revPBE+D3(BJ) run on In3GaSe4 (Pm) finished: mean electron effective mass = 0.08 m_e